Computed values

Within DFT (PBEsol), YGaAlN₃ [Cm, no. 8] is found to have a formation energy of -1.06 eV/atom.
Within LAK, AlInGaAs₃ [P1, no. 1] is found to have a hole mass (harmonic mean over directions) of 0.197 m_e.
ordered Sn₀.₅Si₀.₅C(11-20) surface [R3m, no. 160] (10.0 Å film) was studied in HSE06@PBE, where its calculated band gap equals 1.08 eV.
ordered Nb₃Al₀.₅In₀.₅ [Pm-3, no. 200] was studied in MACE-MPA-0 (machine-learned potential), where its volume equals 18.3 Å³/atom.